gas-phase reaction AlH3(NEtMe2) → AlH(NEtMe2) + H2; ωB97M-V//PBE0-D3(BJ) (remark: not checked against measurements); enthalpy of activation, ΔH‡, at T = 298 K for one step 273.2 kJ/mol; one-step free-energy barrier, ΔG‡, at T = 298 K and p = 1 bar 274 kJ/mol; one-step free-energy barrier, ΔG‡, at T = 500 K and p = 1 bar 274 kJ/mol; one-step free-energy barrier, ΔG‡, at T = 700 K and p = 1 bar 274 kJ/mol
gas-phase reaction SeHF → Se + HF; PBE0-D3(BJ) (remark: not checked against measurements; the products need a change of spin); enthalpy of activation, ΔH‡, at T = 298 K for one step 197.2 kJ/mol; entropy of activation at 298 K and 1 bar (one step) 2 J/(mol K)
gas-phase reaction Ni(MeCp)2 + H2 → Ni(MeCp)H + MeCpH; ωB97M(2)//PBE0-D3(BJ) (remark: not checked against measurements; the saddle lies below the separated products; oxidative addition wasn't searched); ΔH^‡ at 298 K for one step, referenced to isolated reactants 182.3 kJ/mol
gas-phase reaction SiMe3(NMe2) + H2O → SiMe2(NMe2)(OH) + CH4; ωB97M(2)//PBE0-D3(BJ) (remark: not checked against measurements; the barrier from the reactants' complex may be much higher); ΔH^‡ at 298 K for one step, referenced to isolated reactants 186.8 kJ/mol
gas-phase reaction between OsO4 and SiH4 yielding the addition product OsH(O)3(SiH3O); r2SCAN-D4//ωB97X-D3(BJ) (remark: not checked against measurements); activation enthalpy ΔH‡ at 298 K for the singlet pathway from isolated reactants 124.5 kJ/mol
protonolysis reaction SiH(CH3)3(g) + HCOOH(g) → Si(CH3)3(OCHO)(g) + H2(g); PW6B95-D3(BJ)//ωB97X-D3(BJ) (remark: the same calculation in ωB97M-V missed its lab check on activation energies); activation enthalpy ΔH‡ at 298 K for the singlet pathway from isolated reactants 110.7 kJ/mol
gas-phase reaction HfCl4 + SiH3NHSiH3 → Hf(N(SiH3)2)Cl3 + HCl, second reactant: a molecular model of an imide bridge; surface modeled: silicon nitride; PW6B95-D3(BJ)//ωB97X-D3(BJ) (remark: not checked against measurements; another of the model's groups binds in the highest saddle, which may lie too low); activation enthalpy ΔH‡ at 298 K for the singlet pathway from isolated reactants 57.7 kJ/mol
the gas-phase oxidative addition Ru(CO)3 + NH3 → RuH(NH2)(CO)3; ωB97M-V//ωB97X-D3(BJ) (remark: this method missed its lab check on activation energies); activation enthalpy ΔH‡ at 298 K for the singlet pathway from isolated reactants -28.5 kJ/mol
gas-phase reaction Cd(OiPr)2 → Cd(OH)(OiPr) + propene; r2SCAN-D4//PBE0-D3(BJ) (remark: not checked against measurements); enthalpy of activation, ΔH‡, at T = 298 K for one step 226.3 kJ/mol
gas-phase reaction Si(NMe2)3(OtBu) → Si(NMe2)3(OH) + Me2C=CH2; ωB97M-V//PBE0-D3(BJ) (remark: not checked against measurements); enthalpy of activation, ΔH‡, at T = 298 K for one step 238.5 kJ/mol; one-step free-energy barrier, ΔG‡, at T = 298 K and p = 1 bar 233 kJ/mol; one-step free-energy barrier, ΔG‡, at T = 500 K and p = 1 bar 231 kJ/mol; one-step free-energy barrier, ΔG‡, at T = 700 K and p = 1 bar 229 kJ/mol
the gas-phase insertion MoF6 + SiCl2 → Mo(SiCl2F)F5; CCSD(T)//ωB97X-D3(BJ) (remark: the same calculation in ωB97M-V missed its lab check on activation energies; its basis overbinds saddles with such heavy atoms, so the barrier is probably too low); activation enthalpy ΔH‡ at 298 K for the singlet pathway from isolated reactants 41.4 kJ/mol
gas-phase reaction Hf(CH3)2Cp2 + Si(OH)(CH3)(OSiH3)2 → Hf(OSi(CH3)(OSiH3)2)(CH3)2Cp + CpH, second reactant: a molecular model of a silanol beside a methyl; surface modeled: a low-k organosilicate; r2SCAN-D4//ωB97X-D3(BJ) (remark: not checked against measurements; part of the path wasn't followed, so the barrier may be higher); activation enthalpy ΔH‡ at 298 K for the singlet pathway from isolated reactants 40.7 kJ/mol
the gas-phase reaction Nb(NtBu)(OiPr)3 → Nb(NtBu)(OH)(OiPr)2 + propene; PBE0-D3(BJ) (remark: not checked against measurements); enthalpy of activation, ΔH‡, at T = 298 K for one step 256.8 kJ/mol; entropy of activation at 298 K and 1 bar (one step) 18 J/(mol K)
gas-phase reaction WO2I2 + SiH4 → WO2HI + SiH3I; CCSD(T)//PBE0-D3(BJ) (remark: not checked against measurements); ΔH^‡ at 298 K for one step, referenced to isolated reactants 115.8 kJ/mol
gas-phase ligand exchange NbH3Cp2 + Al(CH3)3 → NbH2(CH3)Cp2 + AlH(CH3)2; PW6B95-D3(BJ)//ωB97X-D3(BJ) (remark: not checked against measurements); activation enthalpy ΔH‡ at 298 K for the singlet pathway from isolated reactants 92.9 kJ/mol
gas-phase reaction VO(OiPr)3 → V(O)H(OiPr)2 + Me2CO; r2SCAN-D4//PBE0-D3(BJ) (remark: not checked against measurements); enthalpy of activation, ΔH‡, at T = 298 K for one step 199.2 kJ/mol